Computed values

At the DFT-HSE06 level, Ga3PtY4 (Imm2) shows a calculated band gap of 0.0 eV.

According to DFT-r2SCAN, YGdO4 (C2/m) (ordered C2/m structure with 64% unlike-atom pairs) (remark: doubtful: it includes the strain energy of another functional's geometry) has an energy difference ΔE with respect to the Cm ordered configuration of 0.043 meV atom⁻¹.

At the DFT-r2SCAN level, HfRh5 (Cmmm) (-1.5% biaxial strain in the (100) plane) shows a unit-cell edge length a of 3.925 Å, a unit-cell edge length b of 11.56 Å, a c of 3.812 Å, a crystal density of 13.30 g/cm³, an avg. NN distance rNN of 2.689 Å and a shortest bond length from Hf to its first coordination sphere of 2.736 Å.

According to HSE06+D3, C6H4N2O (P21/c) (P = 0.5 GPa) has a calculated band gap of 3.5 eV.

At the PET-MAD-S 1.6 (machine-learned potential) level, TaNb3As2N2 (Cm) shows an atomic volume of 14 Å3/atom.

At the DFT (LDA) level, Br (bromine) (P21/c) shows a calculated band gap of 1.0 eV.

According to SCAN+rVV10, C3IN (P21/m) (using the C3BrN cell parameters) (remark: doubtful) has a hole effective mass (harmonic mean over directions) of 1.693 m0.

According to DFT-HSE06, AlB2-type hafnium diboride (P6/mmm) (under uniaxial strain of +3% in the [1-100] direction) has a density of states within about 0.2 eV of the Fermi energy of 0.086 states/eV per atom.